{"formula": "decomposition of N₂O* to NO* + N* over Rh(111) in the presence of coadsorbed cyclopentadienyl (Cp) at 1.9 nm⁻²", "case": "surface cell area 1.57 nm²", "xc": "optB88-vdW//rev-vdW-DF2", "remark": "the same calculation in rev-vdW-DF2 missed its lab check on clean surfaces' barriers", "activation barrier relative to the adsorbed reactant [eV]": 0.40, "transition-state energy relative to the separately adsorbed products [eV]": 2.11, "transition-state energy relative to the gas-phase reactant [eV]": -0.45}
{"formula": "elementary step SiH₄* → SiH₃* + H* on O-covered Ru(10-15) with 8.9 preadsorbed O atoms per nm²", "case": "surface cell area 1.35 nm²", "xc": "RPBE//rev-vdW-DF2", "remark": "the layer rearranges into a higher form than its reference, and a lower one may exist; it may split as it lands; the search may have missed a lower arrangement of the layer; the saddle is mainly another motion than the bond's breaking", "activation barrier relative to the adsorbed reactant [eV]": 0.15}